DFT results

* amorphous indium gallium zinc oxide with an atomic ratio of In:Ga:Zn = 3:1:1, Zn atom (bonded to 4 O; 2.81 Å from the defect) at interstitial H (charge +1; as a hydroxyl; nearest metals Ga at 2.4 Å, In at 2.6 Å, In at 2.7 Å, Zn at 2.8 Å and In at 3.0 Å): DFT (r2SCAN) (remark: not checked against measurements; a learned potential made the glass; without the cell's charged background, about 0.2 eV higher per unit of positive charge; with the core hole its sign may differ) Zn 1s binding energy shift in the initial-state approximation, relative to the Zn mean in the pristine film -0.31 eV, Zn 1s binding energy shift without final-state effects, relative to the same atom in the absence of the defect 0.17 eV
* amorphous In-Zn oxide (In:Zn = 2:1), Zn atom (bonded to 4 O; 3.61 Å from the defect) (the lower in shift of 2 such) at an O vacancy (charge 0; the missing O was bonded to 1 In and 3 Zn; nearest metals Zn at 1.9 Å, In at 2.2 Å, Zn at 2.3 Å, Zn at 2.3 Å and In at 3.3 Å): DFT (r2SCAN) (remark: not checked against measurements; a learned potential made the glass; includes a lasting rearrangement of the glass; with the core hole its sign may differ) Zn 1s binding energy shift in the initial-state approximation, relative to the Zn mean in the pristine film 0.01 eV, Zn 1s binding energy shift without final-state effects, relative to the same atom in the absence of the defect -0.07 eV
* a-Ga-Zn-O (cation ratio Ga:Zn = 5:1), Zn atom (bonded to 4 O; 3.58 Å from the defect) at an O vacancy with one H 2.8 Å away (charge -1; as H on metal; the missing O was bonded to 3 Ga; the metals nearest to the vacant site are Ga at 1.5 Å, Ga at 1.6 Å, Ga at 2.3 Å, Ga at 2.9 Å and Ga at 3.1 Å): DFT (r2SCAN) (remark: not checked against measurements; a learned potential made the glass; metals trap two of the electrons; without the cell's charged background, about 0.2 eV higher per unit of positive charge; with the core hole its sign may differ) Zn 1s binding energy shift in the initial-state approximation, relative to the Zn mean in the pristine film -0.20 eV, Zn 1s binding energy shift without final-state effects, relative to the same atom in the absence of the defect 0.07 eV
* a-In-Zn-O (cation ratio In:Zn = 1:1), Zn atom (neighbours O at 1.85, 1.93 and 2.02 Å; H at 1.86 Å; nearest metal Zn at 2.84 Å; 1.86 Å from the defect) at an O vacancy holding one H (charge +1; as H on metal; the missing O was bonded to 1 In and 3 Zn; nearest metals In at 1.8 Å, Zn at 2.1 Å, Zn at 2.3 Å, Zn at 3.1 Å and Zn at 3.3 Å): DFT (r2SCAN) (remark: not checked against measurements; a learned potential made the glass; includes a lasting rearrangement of the glass; without the cell's charged background, about 0.2 eV higher per unit of positive charge; with the core hole its sign may differ) Zn 1s binding energy shift in the initial-state approximation, relative to the Zn mean in the pristine film 0.59 eV, Zn 1s binding energy shift without final-state effects, relative to the same atom in the absence of the defect 0.54 eV
* amorphous Ga-Zn oxide (Ga:Zn = 1:5), Zn atom (bonded to 4 O and 1 H; to 4 O without the defect; 1.77 Å from the defect) at an O vacancy holding two H (charge 0; as two H on metals; the missing O was bonded to 4 Zn; nearest metals Zn at 2.0 Å, Zn at 2.1 Å, Zn at 2.4 Å, Zn at 2.8 Å and Zn at 2.9 Å): DFT (r2SCAN) (remark: not checked against measurements; a learned potential made the glass; includes a lasting rearrangement of the glass; with the core hole its sign may differ) Zn 1s binding energy shift in the initial-state approximation, relative to the Zn mean in the pristine film 0.28 eV, Zn 1s binding energy shift without final-state effects, relative to the same atom in the absence of the defect -0.27 eV
* amorphous In-Zn oxide (In:Zn = 1:2), Zn atom (bonded to 4 O; to 5 O without the defect; 3.54 Å from the defect) at an O vacancy holding one H (charge +1; as H on metal; the missing O was bonded to 1 In and 3 Zn; nearest metals Zn at 1.9 Å, Zn at 2.0 Å, In at 2.3 Å, Zn at 2.6 Å and Zn at 3.4 Å): DFT (r2SCAN) (remark: not checked against measurements; a learned potential made the glass; without the cell's charged background, about 0.2 eV higher per unit of positive charge; with the core hole its sign may differ) Zn 1s binding energy shift in the initial-state approximation, relative to the Zn mean in the pristine film 0.52 eV, Zn 1s binding energy shift without final-state effects, relative to the same atom in the absence of the defect -0.02 eV
* amorphous In-Ga-Zn oxide (In:Ga:Zn = 2:1:3), Zn atom (bonded to 4 O; 3.82 Å from the defect) at an O vacancy holding one H (charge +1; as H on metal; the missing O was bonded to 3 In; nearest metals In at 2.1 Å, In at 2.2 Å, In at 2.6 Å, Ga at 2.7 Å and Ga at 3.2 Å): DFT (r2SCAN) (remark: not checked against measurements; a learned potential made the glass; without the cell's charged background, about 0.2 eV higher per unit of positive charge; with the core hole its sign may differ) Zn 1s binding energy shift in the initial-state approximation, relative to the Zn mean in the pristine film 0.06 eV, Zn 1s binding energy shift without final-state effects, relative to the same atom in the absence of the defect 0.04 eV
* a-In-Zn-O (cation ratio In:Zn = 1:3), Zn atom (neighbours O at 1.84, 1.86 and 1.95 Å; nearest metal Zn at 2.91 Å; 2.44 Å from the defect) at interstitial H (charge +1; as a hydroxyl; nearest metals Zn at 2.3 Å, Zn at 2.4 Å, In at 2.6 Å, In at 2.8 Å and In at 2.9 Å): DFT (r2SCAN) (remark: not checked against measurements; a learned potential made the glass; without the cell's charged background, about 0.2 eV higher per unit of positive charge; with the core hole its sign may differ) Zn 1s binding energy shift in the initial-state approximation, relative to the Zn mean in the pristine film 0.93 eV, Zn 1s binding energy shift without final-state effects, relative to the same atom in the absence of the defect 0.63 eV
* a-Ga-Zn-O (cation ratio Ga:Zn = 1:2), Zn atom (bonded to 4 O; 3.32 Å from the defect) at an O vacancy holding one H (charge -1; as H on metal; the missing O was bonded to 1 Ga and 2 Zn; nearest metals Zn at 1.4 Å, Ga at 1.6 Å, Zn at 2.3 Å, Zn at 3.2 Å and Zn at 3.3 Å): DFT (r2SCAN) (remark: not checked against measurements; a learned potential made the glass; metals trap two of the electrons, and in HSE06 such forms are almost never as stable as charge +1; without the cell's charged background, about 0.2 eV higher per unit of positive charge; with the core hole its sign may differ) Zn 1s binding energy shift in the initial-state approximation, relative to the Zn mean in the pristine film -0.10 eV, Zn 1s binding energy shift without final-state effects, relative to the same atom in the absence of the defect 0.05 eV
* a-In-Zn-O (cation ratio In:Zn = 1:5), Zn atom (bonded to 4 O; 3.25 Å from the defect) at an O vacancy (charge +2; the missing O was bonded to 1 In and 3 Zn; nearest metals Zn at 1.7 Å, Zn at 1.9 Å, Zn at 2.5 Å, In at 2.7 Å and Zn at 3.3 Å): DFT (r2SCAN) (remark: not checked against measurements; a learned potential made the glass; includes a lasting rearrangement of the glass; without the cell's charged background, about 0.2 eV higher per unit of positive charge; with the core hole its sign may differ) Zn 1s binding energy shift in the initial-state approximation, relative to the Zn mean in the pristine film -0.04 eV, Zn 1s binding energy shift without final-state effects, relative to the same atom in the absence of the defect 0.12 eV
* amorphous In-Ga-Zn oxide (In:Ga:Zn = 1:2:1), Zn atom (bonded to 4 O; 3.93 Å from the defect) at an O vacancy holding one H (charge -1; as H on metal; the missing O was bonded to 2 In and 1 Ga; nearest metals Zn at 1.6 Å, Ga at 1.7 Å, In at 2.3 Å, In at 2.5 Å and In at 3.7 Å): DFT (r2SCAN) (remark: not checked against measurements; a learned potential made the glass; metals trap two of the electrons, and in HSE06 such forms are almost never as stable as charge +1; without the cell's charged background, about 0.2 eV higher per unit of positive charge; with the core hole its sign may differ) Zn 1s binding energy shift in the initial-state approximation, relative to the Zn mean in the pristine film -0.18 eV, Zn 1s binding energy shift without final-state effects, relative to the same atom in the absence of the defect -0.01 eV
* amorphous indium gallium zinc oxide with an atomic ratio of In:Ga:Zn = 5:1:6, Zn atom (with a share of the trapped electrons; neighbours O at 2.05, 2.13 and 2.17 Å; nearest metal Zn at 2.60 Å; 1.56 Å from the defect) at an O vacancy (charge 0; the missing O was bonded to 4 Zn; nearest metals Zn at 1.5 Å, Zn at 1.6 Å, Zn at 1.7 Å, Zn at 2.9 Å and Zn at 3.2 Å): DFT (r2SCAN) (remark: not checked against measurements; a learned potential made the glass; with the core hole its sign may differ) Zn 1s binding energy shift in the initial-state approximation, relative to the Zn mean in the pristine film 0.95 eV, Zn 1s binding energy shift without final-state effects, relative to the same atom in the absence of the defect 0.98 eV
* amorphous indium gallium zinc oxide with an atomic ratio of In:Ga:Zn = 1:1:2, Zn atom (bonded to 4 O; 3.70 Å from the defect) at an O vacancy (charge 0; the missing O was bonded to 2 In, 1 Ga and 1 Zn; nearest metals Ga at 1.6 Å, In at 1.9 Å, Zn at 2.3 Å, In at 2.7 Å and Ga at 3.0 Å): DFT (r2SCAN) (remark: not checked against measurements; a learned potential made the glass; includes a lasting rearrangement of the glass; with the core hole its sign may differ) Zn 1s binding energy shift in the initial-state approximation, relative to the Zn mean in the pristine film 0.53 eV, Zn 1s binding energy shift without final-state effects, relative to the same atom in the absence of the defect 0.04 eV
* amorphous InGaZnO4 (cooled at 3 K/ps), Zn atom (bonded to 4 O and 1 H; to 4 O without the defect; 1.91 Å from the defect) at an O vacancy holding one H (charge -1; as H on metal; the missing O was bonded to 1 In, 1 Ga and 2 Zn; nearest metals Zn at 1.3 Å, Ga at 1.9 Å, Zn at 1.9 Å, In at 2.6 Å and Ga at 3.2 Å): DFT (r2SCAN) (remark: not checked against measurements; a learned potential made the glass; it may ionize in a larger cell; metals trap two of the electrons, and in HSE06 such forms are almost never as stable as charge +1; without the cell's charged background, about 0.2 eV higher per unit of positive charge; with the core hole its sign may differ) Zn 1s binding energy shift in the initial-state approximation, relative to the Zn mean in the pristine film 0.15 eV, Zn 1s binding energy shift without final-state effects, relative to the same atom in the absence of the defect 0.17 eV
* amorphous indium gallium zinc oxide with an atomic ratio of In:Ga:Zn = 1:3:2, Zn atom (bonded to 4 O; to 5 O without the defect; 2.53 Å from the defect) at an O vacancy (charge +2; the missing O was bonded to 1 In, 1 Ga and 2 Zn; nearest metals Ga at 2.0 Å, Zn at 2.1 Å, Zn at 2.5 Å, In at 2.7 Å and Ga at 3.5 Å): DFT (r2SCAN) (remark: not checked against measurements; a learned potential made the glass; includes a lasting rearrangement of the glass; without the cell's charged background, about 0.2 eV higher per unit of positive charge; with the core hole its sign may differ) Zn 1s binding energy shift in the initial-state approximation, relative to the Zn mean in the pristine film 0.59 eV, Zn 1s binding energy shift without final-state effects, relative to the same atom in the absence of the defect 0.79 eV
* amorphous Ga-Zn oxide (Ga:Zn = 2:1), Zn atom (bonded to 4 O; 3.52 Å from the defect) at an O vacancy (charge +2; the missing O was bonded to 2 Ga and 2 Zn; nearest metals Ga at 2.1 Å, Zn at 2.2 Å, Ga at 2.4 Å, Ga at 3.5 Å and Zn at 3.5 Å): DFT (r2SCAN) (remark: not checked against measurements; a learned potential made the glass; includes a lasting rearrangement of the glass; without the cell's charged background, about 0.2 eV higher per unit of positive charge; with the core hole its sign may differ) Zn 1s binding energy shift in the initial-state approximation, relative to the Zn mean in the pristine film 0.69 eV, Zn 1s binding energy shift without final-state effects, relative to the same atom in the absence of the defect -0.14 eV
* amorphous indium gallium zinc oxide with an atomic ratio of In:Ga:Zn = 1:3:6, Zn atom (bonded to 4 O; 3.50 Å from the defect) at an O vacancy (charge 0; the missing O was bonded to 1 Ga and 3 Zn; nearest metals Zn at 1.4 Å, Ga at 1.6 Å, Zn at 2.4 Å, Zn at 2.6 Å and Zn at 3.3 Å): DFT (r2SCAN) (remark: not checked against measurements; a learned potential made the glass; includes a lasting rearrangement of the glass; with the core hole its sign may differ) Zn 1s binding energy shift in the initial-state approximation, relative to the Zn mean in the pristine film -0.28 eV, Zn 1s binding energy shift without final-state effects, relative to the same atom in the absence of the defect -0.10 eV
* amorphous Ga-Zn oxide (Ga:Zn = 1:1), Zn atom (bonded to 4 O; 3.47 Å from the defect) (the higher in shift of 2 such) at an O vacancy holding one H (charge -1; as H on metal; the missing O was bonded to 2 Ga and 1 Zn; nearest metals Ga at 1.2 Å, Ga at 1.8 Å, Zn at 2.1 Å, Ga at 3.4 Å and Ga at 3.7 Å): DFT (r2SCAN) (remark: not checked against measurements; a learned potential made the glass; metals trap two of the electrons; without the cell's charged background, about 0.2 eV higher per unit of positive charge; with the core hole its sign may differ) Zn 1s binding energy shift in the initial-state approximation, relative to the Zn mean in the pristine film 0.30 eV, Zn 1s binding energy shift without final-state effects, relative to the same atom in the absence of the defect -0.11 eV